{"compound": "CH2CH2CH2CH2CH2 ring adsorbed on Mo(321)", "method": "detailed balance with unit sticking on r2SCAN+rVV10//rev-vdW-DF2", "remark": "the same calculation in rev-vdW-DF2 missed its lab check on binding energies", "log10 of the desorption rate constant in s⁻¹ at 200 °C": 8.2, "log10 of the desorption rate constant in s⁻¹ at 300 °C": 9.7, "log10 of the desorption rate constant in s⁻¹ at 400 °C": 10.7}
{"compound": "Ru(cod)(CO)3 adsorbed on Ru(0001)", "system": "cod: 1,5-cyclooctadiene", "method": "detailed balance with unit sticking on optB88-vdW//rev-vdW-DF2", "remark": "the same calculation in rev-vdW-DF2 missed its lab check on binding energies; a ligand is bound by another atom than usual", "log10 of the desorption rate constant in s⁻¹ at 200 °C": -21.4, "log10 of the desorption rate constant in s⁻¹ at 300 °C": -14.1, "log10 of the desorption rate constant in s⁻¹ at 400 °C": -8.9}